Computed values

Calculations on an ultrathin sheet of GST-124 [R3m] (number of layers: 1) with HSE06 yield a calculated minimum direct band gap of 0.754 eV.
With HSE06, we obtain for a magnesium selenate(100) slab [I-4] (5.4 Å thick) a calculated minimum direct band gap of 5.749 eV.
Calculations on a (001) film of CsNaZnS2 (about 8 Å thick (on the ordered crystal's own axes), with Te for the outermost S) with HSEsol yield a calculated minimum direct band gap of 2.697 eV.
With GGA-PBEsol, we obtain for a Ca2 O5 W1(001) slab [C2] (5.4 Å thick) a calculated minimum direct band gap of 3.467 eV.
With HSE06, we obtain for the (010) surface of YAlN2 [Pna21] (10.5 Å film) a calculated minimum direct band gap of 3.012 eV.
Calculations on the (11-20) surface of YAuSi [P63mc] (4.3 Å film) with GGA-PBEsol (remark: doubtful: the gap is so narrow that the bands may be crossed or inverted) yield a calculated minimum direct band gap of 0.202 eV.
With GGA-PBEsol, we obtain for a Br4 Ca1 Rb2(001) slab [C2/m] (8.1 Å thick) a calculated minimum direct band gap of 4.001 eV.
With MS-PBEl, we obtain for a Cd1 Pb2 Se1 Te2(010) slab [Imm2] (6.2 Å thick) a calculated minimum direct band gap of 0.747 eV.
With rVV10, we obtain for a sheet of Mg2Al2S2Se3 [P-3m1] (1 layer) a calculated minimum direct band gap of 1.319 eV.
With HSE06, we obtain for the (110) surface of Ga2SiSe [I-42d] (4.0 Å film) a calculated minimum direct band gap of 2.073 eV.
Calculations on a N3 Ta1 Zr1(100) slab [Pnma] (5.7 Å thick) with r²SCAN yield a calculated minimum direct band gap of 1.627 eV.
With HSEsol, we obtain for a (010) surface slab of ordered Hg0.75Zn0.25S (film thickness ~8 Å, plane indexed on the ordered lattice, Te replacing the outermost S atoms) a calculated minimum direct band gap of 1.625 eV.
With HISS, we obtain for an Ag1 Au1 Cl6 Fr2(100) slab [I4/mmm] (3.6 Å thick) a calculated minimum direct band gap of 3.211 eV.
With GGA-PBEsol, we obtain for an ordered Mg0.5Hg0.5Te(110) slab [I-42d] (9.1 Å thick) a calculated minimum direct band gap of 1.478 eV.
Calculations on an ultrathin sheet of As2 O1 S2 [P1] (2 layers thick) with GW (G₀W₀@PBEsol) yield a calculated minimum direct band gap of 3.183 eV.
With LDA, we obtain for the (11-20) surface of CaCu2S2 [P-3m1] (15.4 Å film) a calculated minimum direct band gap of 1.013 eV.
With HSE06, we obtain for an Al1 As2 In2 N1(11-20) slab [P3m1] (3.9 Å thick) a calculated minimum direct band gap of 2.488 eV.
With HSE06, we obtain for the (11-20) surface of B2PSb [R3m] (8.6 Å film) a calculated minimum direct band gap of 1.029 eV.
With HISS, we obtain for an ultrathin sheet of Bi1 Sb1 Sn1 Te4 [P2/m] (2 layers thick) a calculated minimum direct band gap of 0.909 eV and a harmonic mean of the directional hole effective masses of 0.369 m0.
Calculations on a lanthanum indium oxide(010) slab [P21/m] (8.2 Å thick) with HISS+SOC yield a calculated minimum direct band gap of 4.707 eV.
With HSE06, we obtain for the (010) surface of Pb3S2Se [P21/m] (8.4 Å film) a calculated minimum direct band gap of 2.068 eV.
Calculations on Rb1 Sc1 Te2 [R-3m] with r2SCAN+D3(BJ)-ATM yield a calculated minimum direct band gap of 1.647 eV.
With sX-LDA, we obtain for K1 Pt1 Rb1 Te2 [Imm2] a calculated minimum direct band gap of 1.812 eV and a harmonic mean of the directional hole effective masses of 0.492 m0.
Calculations on an ordered Mg0.5Hg0.25Zn0.25S(100) slab [I-42m] (8.5 Å thick) with HSE06 yield a calculated minimum direct band gap of 2.705 eV.